r2SCAN+rVV10 predicts that HfI₄ adsorbate on the (101) surface of α-cristobalite SiO₂ bearing 2.4 Me3SiO– and 2.4 OH groups per nm² (coverage 0.61 per nm², intact) (remark: not checked against measurements; distant slab atoms move, so it may depend on the cell's size; one of several forms of this termination) has an Ead (negative values indicate attraction to the surface) of -0.55 eV.
r2SCAN+rVV10//rev-vdW-DF2 predicts that CH₃NHCH₂CH₂N(CH₃)CH₃ on the Si-terminated (111) surface of CoSi₂ (remark: the same calculation in rev-vdW-DF2 missed its lab check) has an adsorption energy, with more negative values meaning stronger binding of -2.05 eV and a reaction energy to form it from the gases CH₄, NH₃ and H₂ of 3.56 eV.
vdW-DF2 gives acetone adsorbed on TiN(111), with a full layer of O in the places of the next N (coverage 1.08 per nm², intact) (remark: not checked against measurements; an idealized termination; a bond of the surface opens) an Ead (negative values indicate attraction to the surface) of -1.27 eV.
rev-vdW-DF2 gives C₂H₆ adsorbed on the W(110) surface (remark: this method missed its lab check) an adsorption energy, with more negative values meaning stronger binding of -0.25 eV and a formation energy relative to CH₄(g) and H₂(g) of 0.47 eV.
HSE06-D3//r2SCAN+rVV10 predicts that CO2 adsorbed on bare monoclinic HfO2(-111) (coverage 0.76 per nm², intact) has an Ead (negative values indicate attraction to the surface) of -1.42 eV.
r2SCAN+rVV10 predicts that atomic N adsorbed on hydroxylated bixbyite Y2O3(111), with 3.1 bridging OH per nm² (coverage 0.52 per nm²) (remark: not checked against measurements; a bond of the surface opens) has an Ead (negative values indicate attraction to the surface) of -1.97 eV and an adsorption energy relative to ½ N₂ of 2.82 eV.
RPBE//rev-vdW-DF2 predicts that AlH2Cl adsorbed on Al-terminated RuAl(100) (remark: the same calculation in rev-vdW-DF2 missed its lab check) has an adsorption energy, with more negative values meaning stronger binding of -1.94 eV and an E_f [reference phases: Al(s), HCl(g), H₂(g)] of -2.14 eV.
optB88-vdW//rev-vdW-DF2 predicts that Mo(CH2CHCH2)Cp(CO)2 adsorbed on Mo(110) precovered with 1.7 (Cp) per nm² (1.75 nm² cell) (remark: the same calculation in rev-vdW-DF2 missed its lab check on clean surfaces; an adsorbed state may be short-lived) has an adsorption energy, with more negative values meaning stronger binding of -4.82 eV.